Simulation summary

Crystal  Functional  Remark  Result
bixbyite Dy₂O₃(110) with a cubic AlP(110) overlayer  r2SCAN+rVV10  -  W_sep 2.12 J/m2; smallest cross-interface atomic separation 1.79 Å; dipole-induced potential shift at the interface 3.19 eV
P21/m Ir4Si5(001) on P6/mmm HfB2(10-11)  r2SCAN+rVV10  -  W_sep 3.46 J/m2; smallest cross-interface atomic separation 1.97 Å; contact potential difference 0.69 eV
film of Cu(111) on GeO₂(100) (rutile structure)  r2SCAN+rVV10  -  separation between the metal and substrate slabs 2.19 Å
film of Dy on ZnTe(001)  r2SCAN with HSE06 band edges  this method failed a lab check: a barrier's change between two contacts on one III–V crystal; this method failed a lab check: a barrier's change between two nitrides or other such compounds on Si or Ge; 4f levels left out  n-type barrier height 0.72 eV; p-type barrier height 1.24 eV